First-principles data

r2SCAN gives Ca2MgZn4Al3 [P-4m2] a minimum zinc–aluminum bond distance d_min of 2.49 Å, a minimum magnesium–zinc bond distance d_min of 2.65 Å and a minimum calcium–aluminum bond distance d_min of 3.25 Å. r2SCAN gives Li4AgNp3Se8 [R-3m] a minimum lithium–selenium bond distance d_min of 2.82 Å, a minimum neptunium–selenium bond distance d_min of 2.86 Å and a minimum silver–selenium bond distance d_min of 2.90 Å. r2SCAN gives Pd5B [P21/c] a minimum palladium–boron bond distance d_min of 2.03 Å. r²SCAN+rVV10 gives K2NiTiSe4 [C2/c] a minimum nickel–selenium bond distance d_min of 2.36 Å, a minimum titanium–selenium bond distance d_min of 2.38 Å and a minimum potassium–selenium bond distance d_min of 3.46 Å. r²SCAN+rVV10 gives BaCa3Se4 [P63/mmc] a minimum calcium–selenium bond distance d_min of 2.97 Å and a minimum barium–selenium bond distance d_min of 3.23 Å. r²SCAN+U gives CrV3O8 [Cm] a minimum vanadium–oxygen bond distance d_min of 1.64 Å and a minimum chromium–oxygen bond distance d_min of 1.93 Å. r2SCAN predicts that CaSO4 [I41/a] has a minimum sulfur–oxygen bond distance d_min of 1.48 Å and a minimum calcium–oxygen bond distance d_min of 2.46 Å. r2SCAN predicts that Ca2Cu2US5 [C2/m] has a minimum copper–sulfur bond distance d_min of 2.32 Å, a minimum uranium–sulfur bond distance d_min of 2.70 Å and a minimum calcium–sulfur bond distance d_min of 2.84 Å. r2SCAN gives NiAu3Zn6 [P21/m] a minimum nickel–zinc bond distance d_min of 2.50 Å, a shortest Zn–Zn bond length of 2.54 Å and a minimum gold–zinc bond distance d_min of 2.62 Å. r2SCAN predicts that Mg3Cu2Zn7 [R-3m] has a minimum copper–zinc bond distance d_min of 2.49 Å, a shortest Zn–Zn bond length of 2.52 Å, a minimum magnesium–copper bond distance d_min of 2.92 Å and a minimum magnesium–zinc bond distance d_min of 2.97 Å. r2SCAN gives BaCd2F7 [I4/mmm] a minimum cadmium–fluorine bond distance d_min of 2.30 Å and a minimum barium–fluorine bond distance d_min of 2.74 Å. r2SCAN gives LaHf2Co2 [I4/mmm] a shortest Co–Co bond length of 2.32 Å, a minimum hafnium–cobalt bond distance d_min of 2.61 Å and a minimum lanthanum–cobalt bond distance d_min of 3.33 Å. r2SCAN gives Bi2Cu2HfO4S2 [I4/mmm] a minimum hafnium–oxygen bond distance d_min of 2.24 Å, a minimum bismuth–oxygen bond distance d_min of 2.29 Å and a minimum copper–sulfur bond distance d_min of 2.39 Å. r2SCAN predicts that Pd2CuAl4 [P4/mmm] has a minimum palladium–aluminum bond distance d_min of 2.55 Å and a minimum copper–aluminum bond distance d_min of 2.61 Å. r2SCAN gives Ce2VCdAs2O2 [P-4m2] a minimum cerium–oxygen bond distance d_min of 2.36 Å, a minimum cadmium–arsenic bond distance d_min of 2.66 Å and a minimum vanadium–arsenic bond distance d_min of 2.66 Å. r²SCAN+U predicts that Cu2MgMn4(PO4)6 [P1] has a minimum phosphorus–oxygen bond distance d_min of 1.49 Å, a minimum manganese–oxygen bond distance d_min of 1.84 Å, a minimum copper–oxygen bond distance d_min of 1.92 Å and a minimum magnesium–oxygen bond distance d_min of 2.01 Å. r2SCAN gives BaTiRuO6 [P312] a minimum ruthenium–oxygen bond distance d_min of 1.91 Å, a minimum titanium–oxygen bond distance d_min of 1.95 Å and a minimum barium–oxygen bond distance d_min of 2.71 Å. r²SCAN+rVV10 predicts that C16H15BrN2S2 [P-1] has a minimum carbon–hydrogen bond distance d_min of 1.08 Å, a minimum carbon–nitrogen bond distance d_min of 1.31 Å, a shortest C–C bond length of 1.35 Å, a minimum carbon–sulfur bond distance d_min of 1.72 Å and a minimum carbon–bromine bond distance d_min of 1.87 Å. r²SCAN+rVV10 predicts that K2LaCeTe4 [P2/m] has a minimum cerium–tellurium bond distance d_min of 3.21 Å, a minimum lanthanum–tellurium bond distance d_min of 3.23 Å and a minimum potassium–tellurium bond distance d_min of 3.51 Å. r²SCAN+rVV10 predicts that Sr2IrP [P21/m] has a minimum iridium–phosphorus bond distance d_min of 2.32 Å and a minimum strontium–phosphorus bond distance d_min of 2.97 Å. r²SCAN+rVV10 predicts that Na2AgSnBr5 [Cmc21] has a minimum silver–bromine bond distance d_min of 2.62 Å, a minimum tin–bromine bond distance d_min of 2.77 Å and a minimum sodium–bromine bond distance d_min of 2.98 Å. r²SCAN+rVV10 gives GeP2S6 [R3] a minimum phosphorus–sulfur bond distance d_min of 2.03 Å and a minimum germanium–sulfur bond distance d_min of 2.45 Å. r2SCAN predicts that SrZnSbF [P4/nmm] has a minimum strontium–fluorine bond distance d_min of 2.51 Å and a minimum zinc–antimony bond distance d_min of 2.73 Å. r2SCAN predicts that Na2In2RhO6 [C2/m] has a minimum rhodium–oxygen bond distance d_min of 2.02 Å, a minimum indium–oxygen bond distance d_min of 2.17 Å and a minimum sodium–oxygen bond distance d_min of 2.38 Å.